When Xe in P63/mmc is calculated with rVV10 (remark: doubtful: two programs disagree under rVV10), the volume is 55 Å³/atom.
We ran DFT-PBEsol on Ag3 Bi4 La3 in I-43d and found that its volume is 27 Å³/atom.